First-principles data

Within harmonic transition-state theory on rev-vdW-DF2, the splitting of surface-bound HF into adsorbed fluorine and hydrogen atoms on Al-terminated CuAl2(001) in the θ phase (remark: this method missed its lab check on barriers; the saddle is mainly another motion than the bond's breaking) is found to have a log10 of the forward rate coefficient in s⁻¹ at 200 °C of 12.4, a log10 of the forward rate coefficient in s⁻¹ at 300 °C of 12.5, a log10 of the forward rate coefficient in s⁻¹ at 400 °C of 12.6, a log₁₀(k_−1/s⁻¹), reverse step, per site with θ = 1 for each reacting adsorbate, T = 300 °C of -1.6 and a log10 of the reactive sticking coefficient at 300 °C of -0.3.